Computed values

Within HSEsol, the (110) surface of GaAlNAs (P2221) (3.6 Å film) (remark: doubtful: this k-mesh is coarse for a metal) is found to have an ionization potential (IP) of 6.08 eV.
the (010) CoS4Zr2 surface (Cm) (8.9 Å film) was studied in HSE, where its magnetic moment equals 0.20 Bohr magnetons per atom.
Sn substituting for In in AlAsIn2N2 (Imm2) (1 in 10) was studied in GGA-PBEsol, where its D(E) averaged from about 0.4 eV below to about 0.4 eV above E_F equals 0.109 states/eV per atom.
Cr3Ge (Pm-3n) was studied in r²SCAN, where its D(E) averaged from about 0.4 eV below to about 0.4 eV above E_F equals 0.725 states/eV per atom.
LaIrO4 (P21/c) was studied in vdW-DF-cx, where its D(E) averaged from about 0.4 eV below to about 0.4 eV above E_F equals 0.656 states/eV per atom.
IrAl2 (Cmcm) was studied in r²SCAN, where its D(E) averaged from about 0.4 eV below to about 0.4 eV above E_F equals 0.201 states/eV per atom.
Within GGA-PBEsol, AlGa3La2Pt4 (P-4m2) is found to have a D(E) averaged from about 0.4 eV below to about 0.4 eV above E_F of 0.657 states/eV per atom.
Neutral antisite Zr on the La sublattice in La6O12Zr (R-3) (38-atom cell) was studied in r²SCAN, where its D(E) averaged from about 0.4 eV below to about 0.4 eV above E_F equals 0.952 states/eV per atom.
Sb substituting for Bi (next to 3 Al and 1 Ga) in ordered Ga0.5Al0.5Bi (R3m) (1 in 14) was studied in r²SCAN, where its D(E) averaged from about 0.4 eV below to about 0.4 eV above E_F equals 0.059 states/eV per atom.
Within GGA-PBEsol, the (001) Pd2Pt8Rh surface (C2/m) (5.9 Å film) is found to have a D(E) averaged from about 0.2 eV below to about 0.2 eV above E_F of 1.694 states/eV per atom.
the (11-20) Hf2N3NbZr surface (R3m) (7.9 Å film) was studied in HSE, where its calculated band gap equals 0.00 eV.
Pt substituting for Au in AuCo4Ti (F-43m) (1 in 4) was studied in GGA-PBEsol, where its substitution energy equals -0.69 eV.